Relaxed structures from a DFT study of the ligand transfer F* + Ga(CH3)3 → CH3* + GaF(CH3)2, which hands CH3 to a top Hf atom (originally bonded to 6 F) on HfF4(100)

They can include metastable forms and reference structures, such as a clean host or a free molecule. Learned potentials proposed many of the starting structures, and made any amorphous part.

A slab (C3F128GaH9Hf32), relaxed in r2SCAN+rVV10 with the first 54 atoms held:
173
Lattice="12.5099 0 0 -3.1301 12.1119 0 0 0 30" pbc="T T F"
F 6.862 3.337 6
F -0.847 4.198 6.009
F -0.958 9.393 6
F 3.844 10.254 6.009
F 12.185 1.041 6.611
F 3.534 3.062 6.595
F 4.365 7.097 6.611
F 8.224 9.118 6.595
F 9.27 5.714 6.898
F 1.45 11.769 6.898
F 7.005 0.626 7.086
F -0.815 6.682 7.086
F 9.272 3.13 7.294
F 1.452 9.186 7.294
Hf 7.364 2.529 7.61
Hf 10.753 4.718 7.566
Hf -0.456 8.585 7.61
Hf 2.933 10.774 7.566
F 1.586 2.205 8.095
F 6.276 8.261 8.095
F 4.196 5.037 8.199
F 8.885 11.093 8.199
F 5.468 2.561 8.308
F 10.158 8.617 8.308
F 11.482 2.902 8.389
F 3.661 8.958 8.389
Hf -0.117 1.059 8.47
Hf 3.429 3.119 8.461
Hf 4.573 7.115 8.47
Hf 8.118 9.175 8.461
F 7.421 4.031 8.985
F -0.319 5.206 9.028
F -0.399 10.087 8.985
F 4.371 11.262 9.028
F 1.973 4.347 9.243
F 6.662 10.404 9.243
F 10.512 0.708 9.254
F 3.602 1.217 9.28
F 8.157 1.512 9.276
F 6.129 6.044 9.302
F 2.691 6.764 9.254
F 8.292 7.274 9.28
F 0.337 7.568 9.277
F -1.691 12.1 9.302
F 9.638 5.04 9.384
F 1.818 11.096 9.384
F 0.243 1.979 10.409
F 4.248 3.604 10.396
Hf 7.881 5.522 10.368
Hf 1.084 5.927 10.354
F 4.932 8.034 10.409
F 8.938 9.661 10.396
Hf 0.06 11.578 10.368
Hf 5.774 11.983 10.354
F 7.155 0.315 11.411
F 6.287 4.6 11.414
F 2.78 5.402 11.415
F -0.668 6.36 11.407
F -1.536 10.654 11.412
F 7.468 11.457 11.416
F 4.666 0.398 11.498
F 2.287 0.919 11.52
F 9.432 1.51 11.526
F 8.664 3.915 11.469
F 0.611 4.203 11.45
F 9.35 6.444 11.509
F 6.978 6.979 11.524
F 1.62 7.572 11.507
F 0.84 9.973 11.46
F 5.3 10.26 11.453
F 0.002 0.391 12.348
Hf 0.916 2.273 12.334
Hf 4.386 4.428 12.312
F 4.693 6.447 12.348
Hf 5.605 8.326 12.337
Hf 9.074 10.484 12.309
F 2.786 3.08 12.356
F 7.471 9.141 12.368
F 5.17 2.574 12.742
F 11.422 2.575 12.71
F 3.606 8.632 12.703
F 9.851 8.627 12.736
Hf 5.961 0.71 13.108
F 7.554 2.067 13.118
Hf 9.431 2.871 13.135
F 10.336 4.755 13.089
Hf 10.652 6.769 13.111
F -0.27 8.126 13.075
Hf 1.612 8.923 13.117
F 2.512 10.811 13.065
F 0.9 3.616 13.928
F 5.697 4.774 13.933
F -0.206 5.788 13.923
F 5.587 9.672 13.936
F -2.12 10.813 13.919
F 4.476 11.833 13.929
F 4.013 0.512 13.976
F 9.746 0.98 14.029
F 1.612 1.218 14.028
F 8.091 4.195 14.021
F 3.176 4.901 13.964
F 8.711 6.589 14.008
F 1.913 7.042 14.003
F 0.263 10.228 14.015
F 7.873 10.969 13.977
F 6.286 7.274 14.052
F 6.056 1.427 15.044
F -1.722 7.501 15.036
F 2.365 9.262 15.029
F 10.184 3.19 15.058
Hf 1.435 5.279 15.07
Hf 7.157 5.693 15.104
Hf 6.122 11.326 15.074
Hf -0.662 11.732 15.075
F 2.3 3.658 16.044
F 7.024 9.726 16.038
F 8.305 0.783 16.132
F -0.179 4.43 16.135
F -2.438 12.092 16.139
F 6.755 3.893 16.17
F 8.91 5.209 16.211
F 5.409 5.958 16.244
F 0.504 6.826 16.161
F -1.085 9.979 16.195
F 4.536 10.498 16.164
F 1.091 11.266 16.187
F 2.824 6.109 16.35
F 2.833 1.164 16.394
F 7.506 7.217 16.438
F 10.577 0.006 16.489
Hf 6.866 2.002 16.968
Hf 10.466 4.107 16.986
Hf -0.937 8.063 16.98
Hf 2.65 10.151 16.969
F 4.852 2.446 17.106
F 3.697 8.338 17.054
F 9.555 8.457 17.061
F 11.542 2.275 17.159
F 6.189 0.069 17.35
F 8.794 2.885 17.259
F 0.97 8.961 17.252
F 10.897 6.123 17.353
Hf 12.047 0.436 17.84
Hf 2.834 2.67 17.837
Hf 4.191 6.523 17.865
Hf 7.621 8.789 17.867
F 3.761 4.528 18.025
F 8.911 10.56 18.131
F 5.846 7.641 18.262
F 1.359 1.119 18.395
F 1.337 3.672 18.462
F 6.45 10.137 18.557
F 6.833 2.226 18.835
F -0.985 8.278 18.84
F 2.768 10.072 18.837
F 10.53 4.029 18.856
H 5.765 4.795 19.009
F 2.852 6.921 19.131
F 8.271 7.954 19.426
F 11.218 0.729 19.491
F 3.7 2.268 19.508
C 5.493 5.225 19.977
H 4.63 5.908 19.995
H 6.354 5.759 20.38
H 2.348 4.608 20.962
Ga 4.751 3.737 21.161
H 6.897 2.342 21.358
C 2.941 4.159 21.762
H 5.48 1.437 21.917
C 5.963 2.416 21.91
H 2.42 3.272 22.124
H 2.98 4.881 22.582
H 6.185 2.68 22.947

A slab (C3F128GaH9Hf32), relaxed in r2SCAN+rVV10 with the first 54 atoms held:
173
Lattice="12.5099 0 0 -3.1301 12.1119 0 0 0 30" pbc="T T F"
F 6.862 3.337 6
F -0.847 4.198 6.009
F -0.958 9.393 6
F 3.844 10.254 6.009
F 12.185 1.041 6.611
F 3.534 3.062 6.595
F 4.365 7.097 6.611
F 8.224 9.118 6.595
F 9.27 5.714 6.898
F 1.45 11.769 6.898
F 7.005 0.626 7.086
F -0.815 6.682 7.086
F 9.272 3.13 7.294
F 1.452 9.186 7.294
Hf 7.364 2.529 7.61
Hf 10.753 4.718 7.566
Hf -0.456 8.585 7.61
Hf 2.933 10.774 7.566
F 1.586 2.205 8.095
F 6.276 8.261 8.095
F 4.196 5.037 8.199
F 8.885 11.093 8.199
F 5.468 2.561 8.308
F 10.158 8.617 8.308
F 11.482 2.902 8.389
F 3.661 8.958 8.389
Hf -0.117 1.059 8.47
Hf 3.429 3.119 8.461
Hf 4.573 7.115 8.47
Hf 8.118 9.175 8.461
F 7.421 4.031 8.985
F -0.319 5.206 9.028
F -0.399 10.087 8.985
F 4.371 11.262 9.028
F 1.973 4.347 9.243
F 6.662 10.404 9.243
F 10.512 0.708 9.254
F 3.602 1.217 9.28
F 8.157 1.512 9.276
F 6.129 6.044 9.302
F 2.691 6.764 9.254
F 8.292 7.274 9.28
F 0.337 7.568 9.277
F -1.691 12.1 9.302
F 9.638 5.04 9.384
F 1.818 11.096 9.384
F 0.243 1.979 10.409
F 4.248 3.604 10.396
Hf 7.881 5.522 10.368
Hf 1.084 5.927 10.354
F 4.932 8.034 10.409
F 8.938 9.661 10.396
Hf 0.06 11.578 10.368
Hf 5.774 11.983 10.354
F 7.156 0.319 11.408
F 8.671 3.906 11.449
F 6.288 4.6 11.412
F 2.778 5.398 11.413
F -0.669 6.365 11.401
F -1.536 10.656 11.411
F 7.464 11.454 11.422
F 4.664 0.393 11.5
F 2.287 0.922 11.52
F 9.437 1.509 11.52
F 0.61 4.204 11.454
F 9.349 6.444 11.509
F 6.977 6.98 11.52
F 1.621 7.565 11.523
F 0.843 9.974 11.469
F 5.297 10.26 11.459
F -0.002 0.389 12.345
Hf 0.915 2.272 12.333
Hf 4.385 4.428 12.309
F 4.689 6.449 12.342
Hf 5.604 8.329 12.335
Hf 9.073 10.483 12.312
F 2.785 3.082 12.367
F 7.471 9.141 12.368
F 5.172 2.573 12.735
F 11.426 2.573 12.713
F 3.606 8.634 12.714
F 9.857 8.628 12.728
Hf 5.963 0.711 13.111
F 7.559 2.069 13.121
Hf 9.432 2.871 13.121
F 10.348 4.755 13.071
Hf 10.657 6.77 13.105
F -0.267 8.13 13.078
Hf 1.614 8.926 13.133
F 2.512 10.813 13.079
F 0.897 3.612 13.936
F 5.689 4.768 13.916
F -0.2 5.788 13.916
F -2.114 10.815 13.915
F 4.496 11.823 13.901
F 4.003 0.522 13.973
F 9.756 0.978 14.02
F 1.593 1.219 14.033
F 8.089 4.229 13.95
F 3.17 4.914 13.968
F 8.728 6.601 14.006
F 1.915 7.052 14.038
F 6.297 7.268 14.031
F 5.593 9.656 13.958
F 0.272 10.23 14.034
F 7.872 10.947 13.997
F 6.077 1.388 15.038
F 10.143 3.205 15.047
F -1.712 7.507 15.03
Hf 1.426 5.267 15.073
Hf 7.163 5.682 15.071
F 2.38 9.269 15.053
Hf 6.112 11.334 15.074
Hf -0.666 11.747 15.081
F 8.304 0.791 16.128
F 2.311 3.692 16.067
F 6.781 3.867 16.092
F -0.19 4.436 16.138
F 6.969 9.749 16.122
F 8.887 5.205 16.206
F 5.417 5.967 16.184
F 0.498 6.813 16.172
F -1.06 9.985 16.192
F 4.508 10.517 16.177
F 1.093 11.293 16.195
F -2.448 12.048 16.154
F 2.798 1.173 16.398
F 2.796 6.096 16.417
F 7.519 7.237 16.393
F 10.569 0.026 16.467
Hf 6.863 2.022 16.995
F 4.84 2.45 16.954
Hf 10.453 4.109 16.986
Hf -0.933 8.07 16.968
F 9.561 8.529 17.022
Hf 2.631 10.192 16.986
F 11.528 2.283 17.078
F 3.693 8.362 17.165
F 0.975 8.953 17.238
F 8.8 2.885 17.296
F 10.859 6.14 17.336
F 6.175 0.11 17.39
Hf 12.027 0.468 17.821
Hf 4.201 6.512 17.826
Hf 2.947 2.682 17.864
Hf 7.653 8.707 17.868
F 4.111 4.512 18.134
F 8.752 10.583 18.175
F 1.273 1.28 18.341
F 5.957 7.335 18.34
F 1.626 3.862 18.571
F 6.318 9.854 18.672
F 6.671 2.551 18.781
F 10.607 4.024 18.845
F -1.005 8.291 18.825
H 8.496 0.116 18.914
F 2.665 10.118 18.854
F 11.145 0.874 19.417
F 3.711 1.873 19.377
F 3.231 6.752 19.404
F 8.399 7.851 19.36
H 7.095 0.146 20.005
C 8.185 0.142 19.968
H 8.557 1.076 20.39
H 3.792 9.034 20.76
Ga 5.829 10.652 20.828
H 5.288 8.178 21.194
H 8.216 9.743 21.158
C 4.724 9.106 21.317
H 8.25 11.512 21.322
C 7.669 10.615 21.528
H 4.469 9.172 22.379
H 7.616 10.495 22.614

A slab (C3F128GaH9Hf32), relaxed in r2SCAN+rVV10 with the first 54 atoms held:
173
Lattice="12.5099 0 0 -3.1301 12.1119 0 0 0 30" pbc="T T F"
F 6.862 3.337 6
F -0.847 4.198 6.009
F -0.958 9.393 6
F 3.844 10.254 6.009
F 12.185 1.041 6.611
F 3.534 3.062 6.595
F 4.365 7.097 6.611
F 8.224 9.118 6.595
F 9.27 5.714 6.898
F 1.45 11.769 6.898
F 7.005 0.626 7.086
F -0.815 6.682 7.086
F 9.272 3.13 7.294
F 1.452 9.186 7.294
Hf 7.364 2.529 7.61
Hf 10.753 4.718 7.566
Hf -0.456 8.585 7.61
Hf 2.933 10.774 7.566
F 1.586 2.205 8.095
F 6.276 8.261 8.095
F 4.196 5.037 8.199
F 8.885 11.093 8.199
F 5.468 2.561 8.308
F 10.158 8.617 8.308
F 11.482 2.902 8.389
F 3.661 8.958 8.389
Hf -0.117 1.059 8.47
Hf 3.429 3.119 8.461
Hf 4.573 7.115 8.47
Hf 8.118 9.175 8.461
F 7.421 4.031 8.985
F -0.319 5.206 9.028
F -0.399 10.087 8.985
F 4.371 11.262 9.028
F 1.973 4.347 9.243
F 6.662 10.404 9.243
F 10.512 0.708 9.254
F 3.602 1.217 9.28
F 8.157 1.512 9.276
F 6.129 6.044 9.302
F 2.691 6.764 9.254
F 8.292 7.274 9.28
F 0.337 7.568 9.277
F -1.691 12.1 9.302
F 9.638 5.04 9.384
F 1.818 11.096 9.384
F 0.243 1.979 10.409
F 4.248 3.604 10.396
Hf 7.881 5.522 10.368
Hf 1.084 5.927 10.354
F 4.932 8.034 10.409
F 8.938 9.661 10.396
Hf 0.06 11.578 10.368
Hf 5.774 11.983 10.354
F 7.159 0.314 11.429
F 0.611 4.203 11.449
F 6.285 4.601 11.409
F 2.782 5.404 11.415
F -0.667 6.352 11.407
F -1.532 10.653 11.412
F 7.472 11.462 11.41
F 4.669 0.396 11.5
F 2.291 0.922 11.518
F 9.426 1.511 11.528
F 8.661 3.911 11.468
F 9.35 6.437 11.516
F 6.979 6.983 11.514
F 1.624 7.568 11.511
F 0.841 9.969 11.458
F 5.3 10.261 11.451
F 0.011 0.389 12.348
Hf 0.916 2.276 12.337
Hf 4.386 4.431 12.314
Hf 5.606 8.327 12.332
Hf 9.076 10.483 12.308
F 2.786 3.084 12.358
F 4.692 6.452 12.354
F 7.47 9.146 12.363
F 5.165 2.573 12.748
F 11.42 2.562 12.717
F 3.602 8.635 12.706
F 9.851 8.624 12.735
Hf 5.95 0.712 13.121
F 7.546 2.064 13.146
Hf 9.428 2.872 13.134
F 10.352 4.749 13.082
Hf 10.662 6.765 13.114
F -0.271 8.125 13.051
Hf 1.607 8.919 13.112
F 2.498 10.808 13.066
F 0.898 3.623 13.927
F 5.71 4.771 13.915
F 5.576 9.675 13.927
F -2.119 10.81 13.922
F 4.004 0.501 13.974
F 9.72 0.976 14.028
F 1.624 1.224 14.028
F 8.098 4.205 14.009
F 3.179 4.904 13.972
F -0.206 5.804 13.956
F 8.739 6.587 14.023
F 1.915 7.061 14.037
F 6.326 7.282 14.026
F 0.256 10.204 14.039
F 7.863 10.983 13.958
F 4.443 11.823 13.958
F -1.704 7.539 15.032
F 2.382 9.286 15.043
F 6.025 1.416 15.076
F 10.177 3.184 15.055
Hf 1.454 5.266 15.106
Hf 7.166 5.695 15.1
Hf 6.112 11.326 15.063
Hf -0.669 11.738 15.087
F 7.049 9.72 15.981
F 0.676 0.014 16.104
F 2.284 3.618 16.057
F -0.182 4.437 16.148
F 5.348 6.03 16.109
F 8.278 0.76 16.155
F 6.737 3.901 16.166
F 8.917 5.203 16.201
F 0.521 6.857 16.189
F -1.098 9.993 16.226
F 4.549 10.444 16.181
F 1.107 11.235 16.167
F 10.576 0.002 16.444
F 2.866 1.138 16.43
F 2.81 6.006 16.425
F 7.501 7.198 16.448
Hf 2.656 10.109 16.937
Hf 6.85 1.999 16.995
Hf 10.46 4.1 16.988
Hf -0.95 8.062 16.973
F 3.541 8.297 17.108
F 9.542 8.416 17.064
F 11.507 2.267 17.152
F 4.861 2.5 17.204
F 8.769 2.894 17.256
F 10.897 6.121 17.342
F 0.95 9.002 17.336
F 6.178 0.001 17.369
Hf 12.017 0.422 17.828
Hf 7.62 8.848 17.829
Hf 2.801 2.642 17.903
Hf 4.376 6.407 17.875
F 5.765 7.957 18.073
F 9.014 10.552 18.087
F 3.588 4.534 18.262
F 1.316 1.043 18.387
F 1.222 3.56 18.479
H 7.018 5.537 18.487
F 6.575 10.343 18.477
F -1.006 8.242 18.847
F 6.914 2.027 18.868
F 10.525 4.036 18.858
F 2.822 9.995 18.919
C 6.044 5.457 18.984
H 5.892 4.409 19.249
F 11.166 0.701 19.473
F 3.545 1.986 19.509
F 3.375 7.13 19.455
F 8.167 8.059 19.453
H 6.169 6.013 19.923
H 5.341 9.781 20.341
H 0.792 7.668 20.623
Ga 3.041 8.796 20.59
H 0.612 9.413 20.812
C 1.208 8.55 21.107
C 4.833 9.225 21.128
H 5.389 8.309 21.329
H 4.827 9.831 22.034
H 1.133 8.428 22.188

A slab (CF127H3Hf32), relaxed in r2SCAN+rVV10 with the first 54 atoms held:
163
Lattice="12.5099 0 0 -3.1301 12.1119 0 0 0 30" pbc="T T F"
F 6.862 3.337 6
F -0.847 4.198 6.009
F -0.958 9.393 6
F 3.844 10.254 6.009
F 12.185 1.041 6.611
F 3.534 3.062 6.595
F 4.365 7.097 6.611
F 8.224 9.118 6.595
F 9.27 5.714 6.898
F 1.45 11.769 6.898
F 7.005 0.626 7.086
F -0.815 6.682 7.086
F 9.272 3.13 7.294
F 1.452 9.186 7.294
Hf 7.364 2.529 7.61
Hf 10.753 4.718 7.566
Hf -0.456 8.585 7.61
Hf 2.933 10.774 7.566
F 1.586 2.205 8.095
F 6.276 8.261 8.095
F 4.196 5.037 8.199
F 8.885 11.093 8.199
F 5.468 2.561 8.308
F 10.158 8.617 8.308
F 11.482 2.902 8.389
F 3.661 8.958 8.389
Hf -0.117 1.059 8.47
Hf 3.429 3.119 8.461
Hf 4.573 7.115 8.47
Hf 8.118 9.175 8.461
F 7.421 4.031 8.985
F -0.319 5.206 9.028
F -0.399 10.087 8.985
F 4.371 11.262 9.028
F 1.973 4.347 9.243
F 6.662 10.404 9.243
F 10.512 0.708 9.254
F 3.602 1.217 9.28
F 8.157 1.512 9.276
F 6.129 6.044 9.302
F 2.691 6.764 9.254
F 8.292 7.274 9.28
F 0.337 7.568 9.277
F -1.691 12.1 9.302
F 9.638 5.04 9.384
F 1.818 11.096 9.384
F 0.243 1.979 10.409
F 4.248 3.604 10.396
Hf 7.881 5.522 10.368
Hf 1.084 5.927 10.354
F 4.932 8.034 10.409
F 8.938 9.661 10.396
Hf 0.06 11.578 10.368
Hf 5.774 11.983 10.354
F 7.156 0.322 11.411
F 8.665 3.903 11.448
F 6.286 4.599 11.41
F 2.777 5.397 11.415
F -0.667 6.361 11.404
F -1.534 10.657 11.409
F 7.468 11.456 11.415
F 4.668 0.392 11.497
F 2.291 0.925 11.52
F 9.432 1.507 11.527
F 0.611 4.202 11.453
F 9.348 6.446 11.507
F 6.977 6.978 11.522
F 1.623 7.566 11.522
F 0.843 9.978 11.476
F 5.297 10.261 11.456
F 0.005 0.389 12.34
Hf 0.916 2.273 12.333
Hf 4.385 4.428 12.312
F 4.687 6.449 12.341
Hf 5.604 8.326 12.334
Hf 9.076 10.484 12.308
F 2.786 3.083 12.374
F 7.471 9.14 12.366
F 5.17 2.57 12.742
F 11.426 2.568 12.717
F 3.604 8.634 12.713
F 9.859 8.631 12.723
Hf 5.96 0.708 13.111
F 7.553 2.07 13.143
Hf 9.432 2.874 13.123
F 10.353 4.754 13.055
Hf 10.654 6.772 13.107
F -0.266 8.126 13.069
Hf 1.612 8.924 13.136
F 2.506 10.812 13.088
F 0.896 3.62 13.936
F 5.693 4.766 13.913
F -0.214 5.788 13.937
F 5.592 9.655 13.946
F -2.112 10.818 13.917
F 4.497 11.821 13.899
F 3.989 0.513 13.962
F 9.751 0.989 14.032
F 1.591 1.226 14.037
F 8.1 4.236 13.952
F 3.172 4.92 13.974
F 8.737 6.604 14.012
F 1.91 7.049 14.039
F 6.29 7.263 14.036
F 7.872 10.968 13.973
F 0.269 10.213 14.06
F 10.16 3.22 15.047
F -1.712 7.535 15.024
F 6.052 1.353 15.053
Hf 1.426 5.269 15.079
Hf 7.162 5.682 15.082
F 2.387 9.263 15.057
Hf 6.119 11.325 15.066
Hf -0.669 11.75 15.087
F 8.302 0.772 16.132
F 2.321 3.689 16.062
F 6.796 3.824 16.073
F 7.022 9.747 16.055
F -0.176 4.426 16.157
F 8.876 5.204 16.222
F 5.465 5.887 16.225
F 0.492 6.822 16.169
F -1.079 10.008 16.221
F 4.519 10.484 16.164
F 1.098 11.302 16.195
F -2.452 12.076 16.151
F 2.81 1.178 16.411
F 2.777 6.096 16.442
F 7.513 7.248 16.391
F 10.57 0.028 16.46
Hf 6.88 2 16.978
Hf 10.454 4.118 16.986
Hf -0.942 8.077 16.967
Hf 2.632 10.191 16.983
F 11.508 2.288 17.13
F 4.87 2.434 17.05
F 9.562 8.498 17.058
F 3.649 8.352 17.196
F 0.964 8.969 17.232
F 8.807 2.88 17.28
F 10.864 6.138 17.317
F 6.209 0.074 17.392
Hf 12.016 0.46 17.828
Hf 4.184 6.528 17.85
Hf 2.926 2.692 17.873
Hf 7.615 8.747 17.864
F 4.063 4.513 18.128
F 8.794 10.576 18.145
F 5.937 7.381 18.323
F 1.261 1.273 18.354
F 6.299 9.952 18.547
F 1.572 3.858 18.552
F 6.825 2.267 18.832
F -0.957 8.232 18.834
F 10.567 4.052 18.852
F 2.665 10.103 18.857
F 11.116 0.749 19.443
F 3.65 1.941 19.436
F 8.343 7.986 19.42
H 2.263 6.251 19.769
C 3.256 6.719 19.789
H 3.13 7.766 20.087
H 3.819 6.21 20.579
